DFT results

crystal; system; theory; remark; result
one Br-for-Sc substitution 4.8 Å deep in ScSi(010) with Sc termination; axes c < a < b, Br relaxes off the site; RPBE on rescaled rev-vdW-DF2 geometries; "the same calculation in rev-vdW-DF2 missed its lab check on pure metals; run without spin, though it may be magnetic; metastable, as a structure with a displaced host atom lies lower"; substitution energy ΔE_sub (Br source: HBr gas minus 0.5 H2, Sc sink: solid Sc) 4.05 eV
one Ru atom filling a single Si vacancy in the uppermost plane of the Co/Si-terminated CoSi (100) facet; -; rev-vdW-DF2; "this method missed its lab check on pure metals; the clean slab may be magnetic"; formation energy of substitutional Ru on the Si site (referenced to the elemental solids) 2.26 eV